Calculated properties

| crystal | symmetry | system | theory | remark | result |
|---|---|---|---|---|---|
| Mn1 Mo1 O6 Te1 | - | ultrathin sheet | HISS | - | calculated widest gap near the Fermi level 4.136 eV; calculated gap between filled and empty levels 4.136 eV; largest spin moment on one atom 4.451 μB |
| Zr3Ni4As2Sb2 | I-42m | - | GAM | - | formation energy -0.32 eV/atom |
| Pb8Te | - | (001) film, about 10 Å thick | r²SCAN | - | density of states within about 0.2 eV of the Fermi level 0.481 states/eV per atom |
| trigonal Ga3 In1 N8 Sc4 | P3m1 | neutral N-site vacancy (site 8 of 8), supercell of 48 atoms | mTASK | - | calculated widest gap near the Fermi level 0.877 eV; calculated gap between filled and empty levels 0.869 eV |
| monoclinic S4 Te2 W3 | Cm | As substitutional on Te (site 1 of 2), substitution level 1/6 | rVV10 | - | substitution energy 0.36 eV |
| cubic Ba1 Hf2 O6 Pb1 | Fm-3m | - | DFT-LDA | - | calculated band gap 2.94 eV |
| VS2N3Br2 | P-1 | - | DD-r²SCANH | doubtful: the cells may be in different spin or electronic states, so their differences needn't come from the stated change | calculated widest gap near the Fermi level 2.097 eV; calculated gap between filled and empty levels 2.097 eV |
| tetragonal Al2 Ga1 In1 P4 | I-42m | (100) surface, 5.6 Å thick | HSE | - | surface energy 1.02 J/m2 |
| trigonal Al1 As1 In5 N5 | P3m1 | neutral In-site vacancy (site 4 of 5), 36-atom cell, μ_i = μ_i(pure element) | GGA-PBEsol | doubtful: a label or description may not fit the structure that was computed | formation energy -0.74 eV |
| rhombohedral Au1 Co1 Sn6 | R-3 | Pt substitutional on Au, substitution level 1/4 | r²SCAN | - | density of states within about 0.4 eV of the Fermi level 0.524 states/eV per atom |
| tetragonal Mg1 Mo1 Zr2 | P4/mmm | (110) surface, 7.2 Å thick | mBEEF | - | density of states within about 0.2 eV of the Fermi level 1.123 states/eV per atom |
| NbCo | P63/mmc | (10-10) surface, 4.3 Å film | GGA-PBEsol | - | work function 4.32 eV |
| cubic Ag1 Br6 Cs2 Lu1 | Fm-3m | neutral Cs-site vacancy, supercell of 30 atoms | r²SCAN | - | net spin moment of the cell 1 μB; largest spin moment on one atom 0.105 μB |
| sodalite-type Ca4Al6O13 | - | P substitutional on O (3-fold site), substitution level 1/26 | r²SCAN+rVV10 | - | net spin moment of the cell 1 μB; largest spin moment on one atom 0.455 μB |
| hexagonal P2 Ru1 Sc6 | P-62m | (10-10) surface, 18.5 Å thick | MGGAC | - | work function 2.86 eV |
| tetragonal Ag4 Ga3 La2 Zn1 | P-4m2 | neutral Ga antisite on the Ag site (site 1 of 3), supercell of 30 atoms | HISS | - | density of states within about 0.4 eV of the Fermi level 0.460 states/eV per atom |